Q: What does PET-MAD-S 1.6 (machine-learned potential) give for ordered Hg0.8Zn0.2Se0.4Te0.6 in R3m?
A: The bulk modulus is 43 GPa.